Simulation summary

We ran SevenNet-l3i5 (machine-learned potential) on tetragonal UAsS [I4/mmm] and found that its formation energy is -1.13 eV per atom.
We ran PET-OMat-S (machine-learned potential) on hexagonal intermetallic Ni<sub>6</sub>ZnIn [P-6m2] and found that its volume is 12.2 Å³ per atom.
We ran GGA-PBEsol on Ca2Ti2SnO8 [C2/m] (remark: without LO-TO splitting) and found that its highest zone-center phonon frequency is 668 cm⁻¹.
When Y2Mo2O7 [Fd-3m] (+2% biaxial strain in the (001) plane) is calculated with HSE06 hybrid DFT, the largest spin moment on one atom is 1.802 μB.
We ran GGA-PBEsol on Ni6AlGaSi4 [P6/mmm] and found that its lowest optical phonon at the zone centre (negative if imaginary) is 93.42 cm⁻¹.
We ran PET-OMat-S (machine-learned potential) on tetragonal silver molybdenum telluride Ag<sub>4</sub>MoTe<sub>4</sub> [I-42m] and found that its volume is 30.2 Å³ per atom.
When La4SnPbO10 [P2/m] (+3% uniaxial strain along [010]) is calculated with HSE06 hybrid DFT, the lattice constant a is 6.527 Å, the lattice constant b is 3.518 Å, the lattice constant c is 9.683 Å, the density is 7.780 g/cm³, the mean distance to the nearest neighbour is 2.244 Å and the shortest distance from Sn to its first shell of neighbours is 2.038 Å.
When AgAlTiTe4 [I-4] is calculated with GGA-PBEsol, the formation energy is -0.29 eV per atom.
We ran GAM on rhombohedral strontium zirconium fluoride SrZrF<sub>6</sub> [R-3] (remark: doubtful) and found that its mean electron effective mass is 3.96 electron masses.
We ran RPA@r2SCAN on cubic strontium titanium niobium oxide Sr<sub>2</sub>TiNbO<sub>6</sub> [Fm-3m] and found that its formation energy is -3.23 eV per atom.
When monoclinic MgAs<sub>4</sub>Se<sub>8</sub> [C2/m] is calculated with HSE06+D3(BJ), the computed band gap is 0.00 eV.
When trigonal VPt<sub>3</sub>Se<sub>4</sub>Te<sub>4</sub> [P3m1] (FM state) is calculated with r2SCAN meta-GGA, the computed band gap is 0.00 eV.